Q: What does r2SCAN molecular dynamics give for the recoil ejection of HfBr from the surface of amorphous HfO₂ surface with 6.7 nm⁻² OH, modified by OH→Br replacement at 0.8 nm⁻² (single trajectory, recoil energy 15.79 eV, whole HfBr group kicked along the outward surface normal, 6 Hf–O bonds to the surface, group's Hf atom 2.37 Å below the topmost atom, 1.19 nm² cell, 0 K) (remark: may be off, as the trajectory didn't conserve energy well; a learned potential made the glass)?
A: The change in potential energy ΔU at t = 150.11 fs is 8.35 eV, the change in potential energy ΔU at t = 184.43 fs is 9.49 eV, the change in potential energy ΔU at t = 214.43 fs is 10.06 eV, the change in potential energy ΔU at t = 243.85 fs is 9.64 eV and the change in potential energy ΔU at t = 274.93 fs is 10.17 eV.

Q: What does r2SCAN molecular dynamics give for the recoil ejection of F from the surface of Si(110), with one H on each top Si atom, then modified (H replaced by F: 7.2 per nm²) (kick along the outward normal to the F atom, which has 1 F-Si bond to the surface and lies 0.03 Å below the highest atom, 1.25 nm² cell at 0 K, one trajectory after a recoil of 7.181 eV)?
A: The change in potential energy ΔU at t = 6.55 fs is 1.43 eV, the change in potential energy ΔU at t = 14.22 fs is 3.07 eV, the change in potential energy ΔU at t = 23.14 fs is 4.22 eV, the change in potential energy ΔU at t = 33.64 fs is 5.00 eV, the change in potential energy ΔU at t = 48.64 fs is 5.68 eV and the change in potential energy ΔU at t = 66.64 fs is 6.01 eV.

Task: estimate the r2SCAN molecular dynamics result for one impact of a neutral 15 eV Ar atom on bare Ge(100), with buckled dimers (p(2×2)) (incident along the normal, on a line that passes 1.00 Å from Ge 1.6 Å below the top and 1.57 Å from Ge 3.0 Å below the top, slab at 0 K, depths below the host's highest atom, negative above it) (remark: one trajectory, not a mean).
Answer: change in potential energy ΔU at t = 252.5 fs 6.79 eV and change in potential energy ΔU at t = 546.5 fs 4.80 eV